First-principles data

According to PBEsol ΔSCF on HSE06 geometries, a Ge atom (bonded to 3 Si at 2.38 to 2.42 Å and 1 Ge at 2.43 Å; 3.8 Å from the defect's centre; 0.7 Å into the Si0.5Ge0.5 from the interface) at a Ge vacancy (charge -1; spin moment 1 μB; 3.5 Å into the Si0.5Ge0.5 from the interface) in a stack of Si0.5Ge0.5 biaxially strained to match the underlying Si(001) substrate (remark: atoms' shifts narrowly missed their lab check; one small model of the interface) has an initial-state component of the Ge 2p binding-energy shift, referenced to the average peak position inside the pristine Si0.5Ge0.5 of -0.27 eV and a final-state contribution to the Ge 2p binding-energy shift relative to the mean line inside defect-free Si0.5Ge0.5 of -0.05 eV.